Simulation summary

BaSr in Pm-3m; DFT (PBE); volume: 59.0 Å³ per atom